First-principles data

intermetallic BaCaAg₂Zn₂ in P3̄m1
functional: DFT (r2SCAN)
a-axis lattice constant: 4.662 Å
c lattice constant: 8.128 Å
crystal density: 5.685 g/cm3
average distance from each atom to its closest neighbor: 2.924 Å
minimum interatomic distance: 2.692 Å

intermetallic Ba₃CuIn in C2/m
functional: r2SCAN+SOC
average DOS within approximately ±0.2 eV of the Fermi level: 0.994 states/eV per atom